* rhombohedral LaAlO3 in R-3c, Ti on La's site: HSE06 distance from the Ti atom to its nearest neighbour, O (charge +1) 1.85 Å, displacement of the Ti atom from the lattice site (charge +1) 0.91 Å, distance from the Ti atom to its nearest neighbour, O (charge 0) 2.03 Å, displacement of the Ti atom from the lattice site (charge 0) 0.85 Å, distance from the Ti atom to its nearest neighbour, O (charge -1) 2.15 Å, displacement of the Ti atom from the lattice site (charge -1) 0.75 Å